{"compound": "tetragonal Sr2PdNi3As4", "space_group": "P-4m2", "system": "neutral nickel vacancy (V_Ni) (4-fold site), 30-site supercell", "method": "HISS", "density of states within about 0.4 eV of the Fermi level [states/eV per atom]": 0.399}
{"compound": "rhombohedral Sb2Se2Te", "space_group": "R3m", "system": "sulfur substituting for tellurium (S_Te), 1 out of 7", "method": "DFT-LDA", "calculated widest gap near the Fermi level [eV]": 0.363, "calculated gap between filled and empty levels [eV]": 0.363}
{"compound": "orthorhombic Gd3InO6", "space_group": "Cmc2_1", "method": "SCAN+rVV10", "largest spin moment on one atom [μB]": 6.834}
{"compound": "tetragonal Li3UO4", "space_group": "I4/mmm", "system": "(100) slab, film thickness 4.4 Å", "method": "r2SCAN meta-GGA", "ionization energy [eV]": 2.97}
{"compound": "MgRuO4", "system": "(001)-cut slab, slab thickness of about 10 Å, indexed in the ordered cell, O atoms nearest the surface replaced with S", "method": "DFT (PBEsol)", "work function [eV]": 5.51}
{"compound": "rhombohedral Hf2InN", "space_group": "R-3m", "system": "oxygen substituting for nitrogen (O_N), 1 out of 7", "method": "r2SCAN meta-GGA", "lattice constant a [Å]": 3.224, "lattice constant c [Å]": 22.35, "mean distance from the doped site to its 6 nearest neighbours [Å]": 2.285, "change in volume per atom [%]": 0.057}
{"compound": "monoclinic GeSi5", "space_group": "P2/c", "system": "(001) slab, film thickness: 12.3 Å, termination: H", "method": "optB88-vdW", "calculated smallest direct gap [eV]": 1.287}
{"compound": "monoclinic ZrTi2Sn2Se10", "space_group": "C2/m", "system": "ultrathin sheet, 2L", "method": "rVV10", "remark": "doubtful: the gap is so narrow that the bands may be crossed or inverted", "calculated band gap [eV]": 0.10}
{"compound": "tetragonal TiW4", "space_group": "I4/m", "system": "(110) slab, film thickness 5.0 Å", "method": "DFT (PBEsol)", "density of states within about 0.2 eV of the Fermi level [states/eV per atom]": 0.929}
{"compound": "cubic YRhSb", "space_group": "F-43m", "method": "DFT (PBEsol)", "calculated band gap [eV]": 0.00}
{"compound": "trigonal ZrNiAuAl", "space_group": "P-3m1", "system": "(10-10) slab, film thickness 7.4 Å", "method": "HSE06 hybrid DFT", "calculated band gap [eV]": 0.00}
{"compound": "orthorhombic NbPtPd4", "space_group": "Cmmm", "system": "(100) slab, film thickness 7.8 Å", "method": "DFT (PBEsol)", "density of states within about 0.2 eV of the Fermi level [states/eV per atom]": 0.706}
{"compound": "K2OsBr6", "space_group": "C2/m", "method": "HSE06 hybrid DFT", "lattice constant a [Å]": 12.60, "lattice constant b [Å]": 7.575, "lattice constant c [Å]": 7.720, "density [g/cm³]": 4.233, "mean distance to the nearest neighbour [Å]": 2.695, "β of the conventional cell [°]": 127.2}
{"compound": "monoclinic Y4CoAg", "space_group": "C2/c", "system": "(100) slab, film thickness 8.1 Å", "method": "vdW-DF-C09", "remark": "doubtful: it includes the strain energy of another functional's geometry", "surface energy [J/m²]": 1.42}
{"compound": "monoclinic Ca2Au3Sn2", "space_group": "C2/m", "method": "r²SCAN+rVV10", "density of states within about 0.4 eV of the Fermi level [states/eV per atom]": 0.299}
{"compound": "orthorhombic BiSF", "space_group": "Pnma", "system": "ultrathin sheet, 2L", "method": "HISS+SOC", "electron effective mass [electron masses]": 0.60}
{"compound": "Nb9Te16Se2", "space_group": "Cm", "system": "far pair", "method": "r2SCAN meta-GGA", "density of states within about 0.4 eV of the Fermi level [states/eV per atom]": 0.431, "interaction energy of the pair (negative for attraction) [eV]": -0.094}
{"compound": "SrCa5O6", "space_group": "C2/m", "method": "DFT (PBEsol)", "bulk modulus [GPa]": 111}
{"compound": "Ba2CuO3", "space_group": "Immm", "system": "As substituting for O (next to 2 Cu), 1 in 15", "method": "MACE-MPA-0 (machine-learned potential)", "substitution energy [eV]": 4.90}
{"compound": "monoclinic Ti7Mn2", "space_group": "C2/m", "method": "HSE06 hybrid DFT", "remark": "doubtful: it includes the strain energy of another functional's geometry", "formation energy [eV per atom]": 0.18}
{"compound": "rhombohedral Pb2CdSnTe4", "space_group": "R3m", "system": "(11-20) slab, film thickness 6.7 Å", "method": "DFT (PBEsol)", "surface energy [J/m²]": 0.42}
{"compound": "trigonal In3Sb2", "space_group": "P-3m1", "system": "(10-10) slab, film thickness 12.7 Å", "method": "DFT-LDA", "remark": "doubtful", "density of states within about 0.2 eV of the Fermi level [states/eV per atom]": 0.378}
{"compound": "orthorhombic Nb3MoRu2", "space_group": "Cmmm", "method": "HSE06 hybrid DFT", "calculated band gap [eV]": 0.00}
{"compound": "tetragonal Hf3TiMo4N4", "space_group": "I4mm", "method": "MACE-MPA-0 (machine-learned potential)", "shear modulus (Hill average) [GPa]": 117.7, "Young's modulus (Hill average) [GPa]": 308.4, "highest zone-centre vibration of the computed cell [cm⁻¹]": 588.9, "energy of mixing from HfMoN and TiMoN in the P4/nmm structure [meV/atom]": 6.738, "Poisson's ratio (Hill average)": 0.310, "longitudinal speed of sound in a polycrystal [km/s]": 6.241}